With PBEsol ΔSCF on r2SCAN+rVV10 geometries, we obtain for a surface Al atom (bonded to 3 O, and to O of the adsorbate; 0.2 Å above the adsorbate-free surface's top heavy atom) beside reacted SiMe3(OH) (split into C2H7OSi (on Al and O) and CH3 (on Al)) on bare α-Al2O3(0001) (coverage 0.73 per nm²) (remark: its lab check passed, but had no case like this; other products may be lower) a ΔEB(Al 2p3/2) relative to the substrate line of 0.06 eV.